Mn12O17F7 (P1, #1) by HSE06 hybrid DFT → calculated energy gap 0.72 eV
Fe2Pd8Pt (C2/m, #12) by r2SCAN meta-GGA → enthalpy of formation -0.13 eV per atom
La8AuAl2 (C2/m) by r2SCAN meta-GGA → avg. Bader vol. (La) 30.2 Å3, avg. Bader vol. (Au) 36.1 Å3, avg. Bader vol. (Al) 35.4 Å3
Na3Y3NpSe8 (R-3m, #166) by r²SCAN+rVV10 → maximum local spin magnetic moment μ_spin within a sphere 3.06 μB
K3AlAs2 (P-1, #2) by r²SCAN+rVV10 → stiffness coefficient c24 -3.0 GPa, stiffness coefficient c25 0.9 GPa, stiffness coefficient c26 1.9 GPa, stiffness coefficient c34 2.3 GPa, stiffness coefficient c35 1.1 GPa, stiffness coefficient c36 0.5 GPa
Mg2AgAl (Cmcm) by r2SCAN meta-GGA → interband imaginary permittivity ε″ at 3 eV 8.1, interband imaginary permittivity ε″ at 5 eV 1.7
NbP2Se6 (P1, #1) by r²SCAN+rVV10 → avg. Bader charge (Nb) 1.65 e, avg. Bader charge (P) 0.40 e, avg. Bader charge (Se) -0.41 e
Ca2MnWN4 (Pmn2_1, #31) by r2SCAN meta-GGA → dE_g/dP -9.7 meV/GPa, calculated hydrostatic deformation potential of the gap (dE_g/dlnV) 0.97 eV, calculated dE_g^dir/d ln V 0.52 eV, relative change in magnetic moment per unit volumetric strain, (dM/M)/(dV/V) 0.20, modulus of hydrostatic compression 99.4 GPa
YZr4N4 (I4/m, #87) by r2SCAN meta-GGA → unscreened intraband plasma energy 4.14 eV, lowest principal unscreened plasma frequency 3.73 eV, lowest bulk plasmon energy 14.48 eV, localized surface plasmon resonance quality factor −ε1/ε2 at 633 nm 0.45, percentage of solar radiation absorbed by an opaque slab 37 %, fraction of daylight transmitted by a 10-nm-thick film 29 %
Rb6HgS4 (P63mc) by r²SCAN+rVV10 shifted to the HSE06 gap → n(E ⊥ c) at 589 nm 2.10, refractive index nc at 589 nm 2.08
Y2Ti2GeSi (P4mm) by r2SCAN meta-GGA → Ge 4p orbital occupancy per atom 3.3, barycentre of the filled part of the Ge 4p band referenced to the Fermi energy -2.33 eV, Si 3p orbital occupancy per atom 3.3, barycentre of the filled part of the Si 3p band referenced to the Fermi energy -2.33 eV
K2CaZr(C2O4)4·8H2O (I-4, #82) by r²SCAN+rVV10 → K 3p orbital occupancy per atom 6.0, normalized first moment of the occupied K 3p projected density of states about the VBM -10.19 eV, Zr 4d orbital occupancy per atom 1.7, normalized first moment of the occupied Zr 4d projected density of states about the VBM -4.22 eV, H 1s orbital occupancy per atom 0.4, normalized first moment of the occupied H 1s projected density of states about the VBM -6.07 eV
Ca3Zn8Ga (R3m, #160) by r2SCAN meta-GGA → C_abs/V of a small sphere in water (400–700 nm) 10 μm²/μm³, C_abs/V of a small sphere in water (700–1350 nm) 2.5 μm²/μm³
La2RhAu3 (Pmm2) by r2SCAN meta-GGA → avg. Bader vol. (La) 21.8 Å3, avg. Bader vol. (Rh) 22.5 Å3, avg. Bader vol. (Au) 26.4 Å3
NiCuGa4 (I4/mcm) by r2SCAN meta-GGA → avg. Bader charge (Ni) -0.56 e, avg. Bader charge (Cu) -0.17 e, avg. Bader charge (Ga) 0.18 e
C11H17NO9Zn (P1, #1) by r²SCAN+rVV10 → energy separation ΔE to the next valence band 0.07 eV
BaUCl6 (R-3, #148) by HSE06 hybrid DFT → largest absolute integrated magnetization in any U atomic sphere 1.88 μB
Sc2Ti3Sn4 (P2_1/c, #14) by r2SCAN meta-GGA → Ti–Sn nearest-neighbor distance 2.72 Å, Sc–Sn nearest-neighbor distance 2.90 Å
K2PdAt4 (P4/mmm, #123) by r²SCAN+rVV10 → effective mass of holes in the a–b plane 0.43 mₑ, c-axis hole effective mass 4.0 mₑ
Tl2Mg3Br8 (C2/m, #12) by r²SCAN+rVV10 → energy separation ΔE to the next valence band 0.41 eV
CoZn2Si (P6_3/mmc, #194) by r2SCAN meta-GGA → Co–Si nearest-neighbor distance 2.23 Å, minimum Zn–Zn interatomic distance 2.54 Å
Li(NH3)2NH2 (C222_1, #20) by r²SCAN+rVV10 → me* along b 0.44 mₑ, effective electron mass in the c direction 0.52 mₑ, a-axis electron effective mass 0.54 mₑ
Tl2Cu(CO3)2 (P21/c) by r²SCAN+U → Tl 6s orbital occupancy per atom 1.8, normalized first moment of the occupied Tl 6s projected density of states about the VBM -3.01 eV, Tl 6p orbital occupancy per atom 0.6, normalized first moment of the occupied Tl 6p projected density of states about the VBM -3.59 eV, Cu 3d orbital occupancy per atom 9.2, normalized first moment of the occupied Cu 3d projected density of states about the VBM -3.56 eV
CsMo3Se3 (P63/m) by r²SCAN+rVV10 → interband imaginary permittivity ε″ at 0.5 eV 0.00, interband imaginary permittivity ε″ at 0.75 eV 0.00, interband imaginary permittivity ε″ at 1 eV 0.00, interband imaginary permittivity ε″ at 1.25 eV 0.05, interband imaginary permittivity ε″ at 1.5 eV 2.9, interband imaginary permittivity ε″ at 2 eV 2.4